crystal	system	functional	remark	Ga 2p3/2 chemical shift referenced to the substrate's own Ga 2p3/2 line [eV]
bare a-InGaZnO4	surface Ga atom (bonded to 4 O, and to C of the adsorbate; 1.6 Å below the adsorbate-free surface's top heavy atom) beside intact adsorbed (3-dimethylaminopropyl)dimethylindium, coverage 0.86 per nm²	HSE06 ΔSCF on r²SCAN+rVV10 geometries	its lab check passed, but had no case like this; one small patch, and a learned potential made the glass; partly dissociated, with a bond stretched by over 18%; at best metastable, as a reacted form is lower	-0.52